Calculated properties

According to DFT-r2SCAN, Mg7Rh3 (C2/m, No. 12) has a volume of 17.1 Å³/atom.